Simulation summary

Q: What does DFT-LDA give for Al₄In₂PSb₅ [P1, #1]?
A: The calculated largest energy gap near the Fermi level is 0.287 eV and the calculated energy separation between the highest filled and lowest empty states is 0.287 eV.